DFT results

CuAgIn$_{2}$Te$_{4}$ [Pm, #6] by SevenNet-0 (machine-learned potential) => mixing energy relative to AgInTe$_{2}$ and CuInTe$_{2}$ in the Pmn21 structure -2.078 meV atom⁻¹
Cu$_{3}$AgIn$_{4}$Te$_{8}$ [Cm, #8] by DFT-HSE06 (remark: doubtful: it includes the strain energy of another functional's geometry) => mixing energy relative to AgInTe$_{2}$ and CuInTe$_{2}$ in the Pmn21 structure 2.318 meV atom⁻¹